When the potassium sodium silver telluride K3NaAg2Te3 (Amm2) is calculated with SevenNet-l3i5 (machine-learned potential), the volume is 30.9 Å3/atom.

When MgZn2Ge3As6 (C2) is calculated with r2SCAN+SOC (remark: doubtful: it includes the strain energy of another functional's geometry), the enthalpy of formation is -0.23 eV per atom.

When Cs2NaAlBr5F (I4mm) is calculated with PBEsol, the direction-averaged optical dielectric constant is 3.237, the polarization-averaged long-wavelength refractive index is 1.799 and the n_e − n_o is -0.044.

When bismuth selenide bromide (P63mc) (+2.25% biaxial strain in the (0001) plane) is calculated with HSE06+D3, the ε_zz (z normal to the (0001) plane) is -1.968 %.

We ran PET-MAD-S 1.6 (machine-learned potential) on magnesium germanium nitride (R3m) (+1% uniaxial strain along [0001]) (remark: without LO-TO splitting) and found that its highest Γ-point phonon frequency is 843 1/cm.

When Na5Al2 intermetallic (R-3m) is calculated with PBEsol, the enthalpy of formation is 0.14 eV per atom.

We ran MACE-MPA-0 (machine-learned potential) on MnFe2In3 intermetallic (P4/mmm) and found that its highest zone-center phonon frequency of the computed cell is 190.0 1/cm.

We ran r2SCAN on Y2ZrIn2 (Immm) and found that its density is 6.056 g/cm^3, its avg. NN distance r_NN is 3.040 Å, its unit-cell edge length a is 4.466 Å, its length of lattice vector b is 6.643 Å, its lattice parameter c is 9.217 Å and its average nearest-neighbor distance at the 4-coordinate Zr site is 2.915 Å.

We ran r2SCAN on CrIr3 intermetallic (P2/m) (remark: not the ground state) and found that its volume is 13.9 Å3/atom.

We ran SevenNet-l3i5+D3(BJ) (machine-learned potential) on MgAu2F8 (C2/m) (-4.5% biaxial strain in the (001) plane) and found that its softest optical mode frequency at q = 0 (negative if unstable) is -44.84 1/cm.

We ran HSE06 on BaGeS2 (Pm) and found that its calculated band gap is 1.63 eV.

We ran HSE06 on the cadmium mercury telluride Cd2HgTe3 (P3m1) and found that its calculated direct band gap is 0.843 eV.

When ZrPd5Ga intermetallic (P4/mmm) is calculated with SCAN+rVV10, the volume is 15.8 Å3/atom.

We ran PET-OMat-S (machine-learned potential) on the yttrium hafnium nitride YHf2N3 (P-3m1) and found that its volume is 12.5 Å3/atom.

When LaCu2Ag3 intermetallic (P6/mmm) (on the lattice of LaPt2Ag3) is calculated with PBEsol, the ρλ along the c-axis is 8.249 10⁻¹⁶ Ω m².

We ran PBEsol on Ba3As6N8O6 (P-3) and found that its θ_D from the mean sound velocity is 349.4 K.